DFT results

| crystal | space group | theory | hyperbolic bandwidth [eV] | average interband ε₂ between 800 and 2500 nm |
|---|---|---|---|---|
| In$_{4}$AgPd$_{3}$Ba$_{2}$ | P$\bar{4}$m2, no. 115 | DFT (r2SCAN) | 0.00 | 35 |
| Sn$_{4}$S$_{5}$ | I4/m, no. 87 | r2SCAN+rVV10 | 0.00 | 11 |
| TiRhSn | P63/mmc | DFT (r2SCAN) | 0.00 | 28 |
| Zn$_{4}$NiLu | P$\bar{6}$m2, no. 187 | DFT (r2SCAN) | 0.00 | 40 |
| Ag5GaAl2 | Pbam | DFT (r2SCAN) | 0.00 | 41 |
| AlCuNi | Cmcm, no. 63 | DFT (r2SCAN) | 0.00 | 30 |
| Zn$_{2}$RhSc$_{6}$ | Immm, no. 71 | DFT (r2SCAN) | 0.00 | 36 |
| Zn$_{2}$Ag$_{9}$Ba$_{3}$ | Immm, no. 71 | DFT (r2SCAN) | 0.00 | 36 |